DFT results

- scandium hafnium telluride (Sc₂HfTe₄) in Cmmm, +1% biaxial strain in the (001) plane: GGA-PBEsol volume per atom 27.1 Å3/atom